DFT results

| crystal | system | theory | remark | ¹⁷O QCC (C_Q) [MHz] |
|---|---|---|---|---|
| amorphous form of In2O3 | O atom (bonded to 3 In; 2.04 Å from the defect) at interstitial H (charge +1; as a hydroxyl; nearest metals In at 2.6 Å, In at 2.6 Å, In at 2.6 Å, In at 3.1 Å and In at 3.5 Å) | HSE06 on r2SCAN geometries | such values missed their lab check; a learned potential made the glass | 5.21 |
| amorphous form of InGaZnO4 | O atom (bonded to 2 In and 1 Ga; 3.36 Å from the defect) at interstitial H (charge -1; as a hydroxyl; nearest metals Zn at 2.4 Å, In at 2.6 Å, In at 2.6 Å, Zn at 2.8 Å and In at 3.2 Å) | HSE06 on r2SCAN geometries | such values missed their lab check; a learned potential made the glass; it may ionize in a larger cell; metals trap two of the electrons, and in HSE06 such forms are almost never as stable as charge +1; includes a lasting rearrangement of the glass | 4.28 |
| amorphous phase of In-Ga-Zn-O with 2:2:1 cation stoichiometry | O atom (bonded to 3 In and 1 Zn; 2.42 Å from the defect) at interstitial H (charge +1; as a hydroxyl; nearest metals Zn at 2.4 Å, Zn at 2.6 Å, In at 2.7 Å, In at 2.7 Å and In at 2.8 Å) | LAK on r2SCAN geometries | such values missed their lab check; a learned potential made the glass | 2.40 |
| amorphous In-Ga oxide (In:Ga = 1:5) | O atom (bonded to 1 In and 2 Ga; 3.58 Å from the defect) at an O vacancy holding one H (charge +1; as H on metal; the missing O was bonded to 3 Ga; nearest metals Ga at 1.9 Å, Ga at 2.1 Å, Ga at 2.3 Å, In at 3.0 Å and Ga at 3.4 Å) | LAK on r2SCAN geometries | such values missed their lab check; a learned potential made the glass | 4.49 |